Computed values

## SnCdPAs (I2$_1$2$_1$2$_1$), (100) in-plane biaxial strain of +2%
HISS results
calculated bandgap energy: 0.96 eV

## SnPtO$_4$ (tin platinum oxide) (I4$_1$md)
PBEsol results
calculated bandgap energy: 0.74 eV

## Ga$_2$ZnSSe$_3$ (P1)
r2SCAN results
calculated bandgap energy: 2.20 eV

## NbNi$_2$ intermetallic (Fd$\bar{3}$m)
HSE06 results
calculated bandgap energy: 0.00 eV